Relaxed structures from a DFT study of the aqueous cleavage of the Si-C bond of Si(CH2SiH3)F2-CH2SiH3 (a cluster model of SiC or SiCO) by HF; 3 further explicit waters

They can include metastable forms and fragments. Learned potentials proposed many of the starting structures.

The products' complex (2 C, 3 F, 17 H, 3 O and 3 Si atoms, singlet), relaxed in B3LYP-D4 in a continuum of water:
28
pbc="F F F"
F 1.387 -0.794 2.608
Si 1.463 -0.521 1.036
F 2.187 -1.808 0.427
C 2.288 1.035 0.614
Si 2.555 1.467 -1.204
C -1.71 2.133 -0.506
Si -1.996 1.813 1.312
F -0.051 -0.593 0.532
O -0.415 -3.555 -0.974
O 0.244 -1.316 -2.488
O -1.972 -2.723 1.162
H 3.278 1.022 1.104
H 1.709 1.851 1.082
H 1.257 1.617 -1.9
H 3.35 0.407 -1.87
H 3.297 2.749 -1.275
H -2.67 2.167 -1.047
H -1.197 3.097 -0.654
H -2.648 0.494 1.537
H -2.882 2.857 1.898
H -0.721 1.831 2.077
H -0.969 -3.28 -0.206
H -0.002 -2.091 -1.929
H 0.393 -3.918 -0.58
H -1.089 1.34 -0.949
H -0.206 -0.564 -2.076
H -1.97 -1.752 1.166
H -2.909 -2.968 1.101
